Computed values

| formula | symmetry | functional | remark | energy relative to the wurtzite structure [meV/atom] |
|---|---|---|---|---|
| rock-salt ZnO | - | DFT-LDA | doubtful: it includes the strain energy of another functional's geometry | 107.5 |
| InN | F-43m | r²SCAN+rVV10 | - | 12.97 |
| 3C-SiC | F-43m | DFT-LDA | - | -3.93 |
| aluminum nitride (AlN) | P-6m2 | DFT (PBEsol) | - | 768.1 |
| rock-salt HgTe | Fm-3m | DFT-LDA | doubtful | -104.5 |
| zinc-blende GaN | F-43m | DFT-LDA | - | 4.28 |
| hawleyite (CdS) | - | SevenNet-0 (machine-learned potential) | - | 1.33 |
| BN | F-43m | PET-OMAD-S (machine-learned potential) | - | -20.68 |
| NaCl-type MgTe | - | DFT-LDA | - | -31.02 |
| cadmium telluride (CdTe) | P63/mmc | RPBE+D3 | doubtful: it includes the strain energy of another functional's geometry | 77.18 |
| aluminum phosphide (AlP) | P-6m2 | WC | doubtful: it includes the strain energy of another functional's geometry | 434.9 |
| tungsten nitride (WN) | Fm-3m | MACE-MPA-0 (machine-learned potential) | - | 347.6 |
| beryllium selenide (BeSe) | P42/mnm | LDA (VWN) | doubtful: it includes the strain energy of another functional's geometry | 63.09 |